Calculations on the He interstitial in ScTi8O6 in P2/c with r2SCAN yield a binding energy of an extra helium atom to the host lattice of -0.69 eV, a change in cell volume induced by one extra helium atom of 2.7 Å3 and a net spin moment change of the simulation cell after inserting one helium atom of 0.00 μB. With r2SCAN, we obtain for interstitial He in LuPaO4 in I41/amd a binding energy of an extra helium atom to the host lattice of -1.00 eV, a change in cell volume induced by one extra helium atom of 2.0 Å3 and a net spin moment change of the simulation cell after inserting one helium atom of 0.00 μB.